{"formula": "monoclinic Fe4Al13", "xc": "vdW-DF3-opt2", "Fe spin moment [Bohr magnetons]": 0.00}